Computed values

crystal & symmetry & functional & result \\
\hline
Pd9AgBi2 & P4/mmm & r2SCAN & density of states at the Fermi level 0.54 per eV per atom \\
monoclinic MoTiLi$_{4}$O$_{6}$ & C2, #5 & r2SCAN+U & minimum titanium–oxygen bond distance d$_{min}$ 1.92 Å; minimum molybdenum–oxygen bond distance d$_{min}$ 1.99 Å; minimum lithium–oxygen bond distance d$_{min}$ 2.09 Å \\
tetragonal ordered Hf$_{2.5}$Ti$_{0.5}$In$_{2}$ & P4/mmm, #123 & r2SCAN & maximum ρλ over the transport axes 62.4 ×10⁻¹⁶ Ω m² \\
orthorhombic NiTa$_{2}$TeSe$_{4}$ & Cmcm, #63 & r2SCAN+rVV10 & computed band gap 0.00 eV \\
orthorhombic Y$_{4}$SbSe$_{2}$ & Cmcm, #63 & r2SCAN+rVV10 & Im ε$_{inter}$ at ħω = 3 eV 6.7; Im ε$_{inter}$ at ħω = 5 eV 7.5 \\
SnVO(PO4) & P-1 & r2SCAN+U & electron effective mass m* 10.00 m_e \\
La4Ga2N & I4/mmm & r2SCAN & Ga 4p electron count per atom (filled states) 2.2; E$_{F}$-referenced center of mass of the occupied Ga 4p partial DOS -1.02 eV; N 2p electron count per atom (filled states) 3.9; E$_{F}$-referenced center of mass of the occupied N 2p partial DOS -3.00 eV \\
trigonal ordered Cs$_{1.5}$K$_{0.5}$AgH$_{3}$ & P-3m1, #164 & HSE06 & computed smallest direct gap 3.43 eV; computed E$_{g}$^SOC 3.08 eV \\